PdRh3 [Pm-3m]
functional: GGA-PBEsol
K_0: 271 GPa

BaPd intermetallic [Cmcm, no. 63]
functional: PET-OMAD-S (machine-learned potential)
K_0: 33 GPa

Ti3Pt [Pm-3n]
functional: GGA-PBEsol
K_0: 173 GPa

ordered Zn0.5Hg0.5Se [P3m1, no. 156]
functional: Stillinger-Weber (force field)
K_0: 59 GPa

RbYS2 (rubidium yttrium sulfide) [R-3m, no. 166]
functional: GGA-PBEsol
K_0: 46 GPa

InGaAl2P4 (indium gallium aluminum phosphide) [P-42m, no. 111]
functional: GGA-PBEsol
K_0: 81 GPa

Nb [Im-3m]
functional: GGA-PBEsol
K_0: 181 GPa
experimental value: bulk modulus = 170.2 GPa (bcc)

In3P2As [I-4m2]
functional: PET-OMAD-S (machine-learned potential)
K_0: 61 GPa

LiCu2Zn intermetallic [Fm-3m, no. 225]
functional: GGA-PBEsol
K_0: 97 GPa

ordered In0.25Ga0.75Sb [P-4m2, no. 115]
functional: GGA-PBEsol
K_0: 49 GPa

TaNbN (tantalum niobium nitride) [P4/nmm, no. 129]
functional: r²SCAN
K_0: 270 GPa

GaAl2P2As [I-4m2, no. 119]
functional: PET-OMat-S+D3(BJ) (machine-learned potential)
K_0: 81 GPa

cubic perovskite CsCdF3 [Pm-3m]
functional: GGA-PBEsol
K_0: 63 GPa
experimental value: bulk modulus = 63.31 GPa (cubic perovskite, 298 K, adiabatic, from single-crystal elastic constants, ultrasonic pulse)

K4H3F [Pm-3m, no. 221]
functional: GGA-PBEsol
K_0: 19 GPa

AgRh3 [Pm-3m]
functional: GGA-PBEsol
K_0: 236 GPa

Li2CuPb intermetallic [F-43m, no. 216], lattice parameters set to Li2CuSn values
functional: GGA-PBEsol
K_0: 69 GPa